Zn3Rb2GeAs4 (space group #21), substitutional sulfur on the arsenic site, doped with 25% sulfur
functional: DFT (PBEsol)
electronic density of states near the Fermi level (within about 0.4 eV): 0.158 states/eV per atom

Pt-Ag compound PtAg3 (space group #221), neutral platinum-on-silver antisite, supercell of 32 atoms
functional: DFT (PBEsol)
electronic density of states near the Fermi level (within about 0.4 eV): 0.372 states/eV per atom

CdI2-type PtSe2, substitutional phosphorus on the selenium site, -1.5% (0001) epitaxial strain, dopant fraction 1/18
functional: PBE+D3(BJ)
remark: doubtful: the average over energy may be far from the value at the Fermi level itself, and can even change the other way
electronic density of states near the Fermi level (within about 0.4 eV): 0.252 states/eV per atom

tantalum niobium nitride (Ta5NbN6) (space group #189), substitutional carbon on the nitrogen site (next to 1 Nb and 4 Ta), doped with 16.7% carbon
functional: r2SCAN meta-GGA
electronic density of states near the Fermi level (within about 0.4 eV): 0.122 states/eV per atom

AgVOSe (space group Pmm2), N substituting for O, 25% N
functional: r2SCAN+rVV10
electronic density of states near the Fermi level (within about 0.4 eV): 0.331 states/eV per atom
degree of spin polarisation around E_F: 93.11 %
net spin magnetization integrated over the cell: 7 μ_B
largest local magnetic moment (spin contribution): 1.918 μ_B

A15 AuZr3 (space group #223)
functional: DFT (PBEsol)
remark: doubtful: the average over energy may be far from the value at the Fermi level itself, and can even change the other way
electronic density of states near the Fermi level (within about 0.4 eV): 0.960 states/eV per atom

Hf-Co compound HfCo2 (space group #227), substitutional zinc on the cobalt site, 1-in-16 replacement
functional: DFT (PBEsol)
electronic density of states near the Fermi level (within about 0.4 eV): 1.230 states/eV per atom
degree of spin polarisation around E_F: -18.49 %
largest local magnetic moment (spin contribution): 0.507 μ_B

HfTi4N5 (space group Immm)
functional: DFT-LDA
electronic density of states near the Fermi level (within about 0.4 eV): 0.402 states/eV per atom

hafnium iridium platinum silicide (Hf2IrPtSi2) (space group #26)
functional: r2SCAN meta-GGA
electronic density of states near the Fermi level (within about 0.4 eV): 0.444 states/eV per atom

Co-Ni-Al compound CoNiAl2 (space group #123)
functional: DFT (PBE)
electronic density of states near the Fermi level (within about 0.4 eV): 0.551 states/eV per atom

Ta-W-Mo compound TaWMo (space group #107), substitutional niobium on the tantalum site, 1-in-9 replacement
functional: DFT (PBE)
electronic density of states near the Fermi level (within about 0.4 eV): 0.455 states/eV per atom

Pt-Cu-Al compound PtCuAl3 (space group #164), neutral vacancy on the copper sublattice, supercell of 30 atoms
functional: LAK
electronic density of states near the Fermi level (within about 0.4 eV): 0.177 states/eV per atom

Ni4AuCuSn2 (space group R-3m)
functional: DFT (PBEsol)
electronic density of states near the Fermi level (within about 0.4 eV): 0.506 states/eV per atom

CuSe2 (space group Pnnm)
functional: PBE+D3(BJ)
electronic density of states near the Fermi level (within about 0.4 eV): 0.493 states/eV per atom

ordered Hf0.5Zr0.5N (space group #156)
functional: RPBE
electronic density of states near the Fermi level (within about 0.4 eV): 0.262 states/eV per atom

Nb-W compound NbW4 (space group #139), neutral vacancy on the tungsten sublattice (next to 8 W), supercell of 25 atoms
functional: rev-vdW-DF2
electronic density of states near the Fermi level (within about 0.4 eV): 0.592 states/eV per atom

hafnium zirconium carbide (Hf2ZrC3) (space group #164), substitutional chlorine on the carbon site (next to 3 Hf and 3 Zr), 1-in-12 replacement
functional: revPBE
electronic density of states near the Fermi level (within about 0.4 eV): 0.186 states/eV per atom

Si2CGe (space group #115), substitutional nitrogen on the carbon site, 1-in-8 replacement
functional: DFT-LDA
electronic density of states near the Fermi level (within about 0.4 eV): 0.186 states/eV per atom

iron platinum antimonide (FePtSb) (space group #189)
functional: DFT (PBEsol)
electronic density of states near the Fermi level (within about 0.4 eV): 1.145 states/eV per atom
degree of spin polarisation around E_F: -61.11 %
largest local magnetic moment (spin contribution): 2.582 μ_B

Pd-Ni compound PdNi (space group #166), substitutional indium on the palladium site, doped with 12.5% indium
functional: DFT (PBE)
electronic density of states near the Fermi level (within about 0.4 eV): 1.321 states/eV per atom
degree of spin polarisation around E_F: -56.62 %
largest local magnetic moment (spin contribution): 0.745 μ_B

LiBeIrCu (space group F-43m), Ni substituting for Ir, 25% Ni
functional: rSCAN
remark: doubtful
electronic density of states near the Fermi level (within about 0.4 eV): 0.277 states/eV per atom

GaAl (space group Pm), neutral Ga vacancy (next to 5 Al and 7 Ga), 32-atom cell
functional: r2SCAN meta-GGA
electronic density of states near the Fermi level (within about 0.4 eV): 0.341 states/eV per atom

Heusler FeCo2Si, substitutional germanium on the silicon site, doped with 12.5% germanium
functional: LDA (VWN)
remark: doubtful
electronic density of states near the Fermi level (within about 0.4 eV): 0.859 states/eV per atom
degree of spin polarisation around E_F: -48.85 %

tetragonal Pt2Si, substitutional iridium on the platinum site, 1-in-16 replacement
functional: DFT-LDA
remark: doubtful
electronic density of states near the Fermi level (within about 0.4 eV): 0.332 states/eV per atom